First-principles data

crystal; symmetry; method; result
NiCo3; No. 11; DFT (r2SCAN); "avg. Bader charge (Co) 0.05 e; avg. Bader charge (Ni) -0.16 e"
NaK5Br6; No. 12; r²SCAN+rVV10; "avg. Bader charge (K) 0.83 e; avg. Bader charge (Na) 0.89 e; avg. Bader charge (Br) -0.84 e"
Pd3Cu4Au2; C2/m; DFT (r2SCAN); "avg. Bader charge (Pd) -0.16 e; avg. Bader charge (Cu) 0.30 e; avg. Bader charge (Au) -0.37 e"
NH4Br; P-43m; r²SCAN+rVV10; "avg. Bader charge (N) -1.16 e; avg. Bader charge (H) 0.48 e; avg. Bader charge (Br) -0.75 e"
Co3Ti2Ge2; No. 160; DFT (r2SCAN); "avg. Bader charge (Ti) 1.40 e; avg. Bader charge (Co) -0.64 e; avg. Bader charge (Ge) -0.44 e"
CaLuAuTe3; P21/m; r²SCAN+rVV10; "avg. Bader charge (Ca) 1.48 e; avg. Bader charge (Lu) 1.80 e; avg. Bader charge (Au) -0.39 e; avg. Bader charge (Te) -0.96 e"
Pt4NiCa2Ge3; No. 115; DFT (r2SCAN); "avg. Bader charge (Ca) 1.45 e; avg. Bader charge (Ni) 0.13 e; avg. Bader charge (Pt) -1.01 e; avg. Bader charge (Ge) 0.34 e"
Au3CaGe2; No. 12; DFT (r2SCAN); "avg. Bader charge (Ca) 1.44 e; avg. Bader charge (Au) -0.57 e; avg. Bader charge (Ge) 0.14 e"
InRuCoNb; No. 216; DFT (r2SCAN); "avg. Bader charge (Nb) 1.14 e; avg. Bader charge (Co) -0.30 e; avg. Bader charge (Ru) -1.11 e; avg. Bader charge (In) 0.27 e"
C16H16Cl2N4; P-1; r²SCAN+rVV10; "avg. Bader charge (C) 0.28 e; avg. Bader charge (H) 0.07 e; avg. Bader charge (N) -1.25 e; avg. Bader charge (Cl) -0.25 e"
OsV8; No. 139; DFT (r2SCAN); "avg. Bader charge (V) 0.23 e; avg. Bader charge (Os) -1.84 e"
La3CaBa4Te8; No. 166; r²SCAN+rVV10; "avg. Bader charge (Ba) 1.31 e; avg. Bader charge (Ca) 1.47 e; avg. Bader charge (La) 1.62 e; avg. Bader charge (Te) -1.44 e"
silver hexachlororhenate; No. 148; r²SCAN+rVV10; "avg. Bader charge (Ag) 0.64 e; avg. Bader charge (Re) 1.81 e; avg. Bader charge (Cl) -0.52 e"
RuCr5Ta6; No. 71; DFT (r2SCAN); "avg. Bader charge (Ta) 0.48 e; avg. Bader charge (Cr) -0.26 e; avg. Bader charge (Ru) -1.60 e"
Ca(AsF6)2; P-4m2; r²SCAN+rVV10; "avg. Bader charge (Ca) 1.75 e; avg. Bader charge (As) 3.25 e; avg. Bader charge (F) -0.69 e"
ZnCuIrLa; No. 160; DFT (r2SCAN); "avg. Bader charge (La) 1.51 e; avg. Bader charge (Ir) -1.39 e; avg. Bader charge (Cu) -0.29 e; avg. Bader charge (Zn) 0.18 e"
Pd3Pt2Bi2; C2/m; DFT (r2SCAN); "avg. Bader charge (Pd) -0.15 e; avg. Bader charge (Pt) -0.53 e; avg. Bader charge (Bi) 0.76 e"
Rh6SrP4; No. 187; DFT (r2SCAN); "avg. Bader charge (Sr) 1.34 e; avg. Bader charge (Rh) -0.09 e; avg. Bader charge (P) -0.20 e"
MoV2; No. 69; DFT (r2SCAN); "avg. Bader charge (V) 0.26 e; avg. Bader charge (Mo) -0.51 e"
BiYbSr2Li3Sb2; No. 38; r²SCAN+rVV10; "avg. Bader charge (Li) 0.86 e; avg. Bader charge (Sr) 1.35 e; avg. Bader charge (Yb) 1.31 e; avg. Bader charge (Bi) -2.29 e; avg. Bader charge (Sb) -2.16 e"
Pt14CrMo; No. 123; DFT (r2SCAN); "avg. Bader charge (Mo) 1.33 e; avg. Bader charge (Cr) 1.22 e; avg. Bader charge (Pt) -0.18 e"
CoMnTaTi; No. 216; DFT (r2SCAN); "avg. Bader charge (Ti) 1.33 e; avg. Bader charge (Ta) 0.66 e; avg. Bader charge (Mn) -0.95 e; avg. Bader charge (Co) -1.04 e"
AlSr4Ge3; No. 25; DFT (r2SCAN); "avg. Bader charge (Sr) 1.31 e; avg. Bader charge (Al) -0.40 e; avg. Bader charge (Ge) -1.61 e"
Os2NaCs3O9; No. 194; DFT (r2SCAN); "avg. Bader charge (Cs) 0.89 e; avg. Bader charge (Na) 0.91 e; avg. Bader charge (Os) 2.69 e; avg. Bader charge (O) -1.00 e"